PBE predicts that Ga6NP5 (space group C222) has a m_h* (harmonic average over directions) of 0.195 m_0.

GLLB-SC predicts that Ga₆P₅As (space group P4̄m2) (-1% [100] uniaxial strain) has a m_h* (harmonic average over directions) of 0.228 m_0.

LDA gives LiBiO₂ (space group R3̄m) a m_h* (harmonic average over directions) of 1.053 m_0.

PBE predicts that LaYScAlO6 (space group R3) (+0.8% biaxial strain in the (10-10) plane) (remark: doubtful) has a m_h* (harmonic average over directions) of 1.754 m_0.

PBEsol predicts that ordered Mg₀.₅Zn₀.₅GeO₃ (space group R3) (remark: doubtful) has a m_h* (harmonic average over directions) of 2.211 m_0.

r2SCAN gives ScYO3 (space group R3c) (-0.75% uniaxial strain along [0001]) (remark: doubtful) a m_h* (harmonic average over directions) of 1.710 m_0.

PBE+D4 predicts that RbP2BiSe6 (space group P21) (remark: doubtful) has a m_h* (harmonic average over directions) of 1.297 m_0.

PBE predicts that YIn₂Al₂N₅ (space group Cm) (uniaxial [010] strain of +2%, laterally clamped) has a m_h* (harmonic average over directions) of 1.877 m_0, an E(ε) − E(0) of 3.830 meV/atom and a uniaxial normal stress (compression negative) of 4.567 GPa.

PBEsol gives InLiH₂F₂ (space group R3m) (under 8 GPa) a m_h* (harmonic average over directions) of 0.720 m_0.

PBEsol predicts that BiSbO₄ (space group P2₁/c) has a m_h* (harmonic average over directions) of 1.222 m_0.

PBE predicts that ordered Ba₀.₅Sr₀.₅TiO₃ (space group I4mm) ((001) biaxial strain, ε_∥ = +2.4%, ε_⊥ = 0) has a m_h* (harmonic average over directions) of 1.237 m_0, an E(ε) − E(0) of 16.18 meV/atom and a mean biaxial stress (tension positive) of 7.869 GPa.

vdW-DF gives ScNbO₄ (space group P2₁/c) a m_h* (harmonic average over directions) of 1.005 m_0.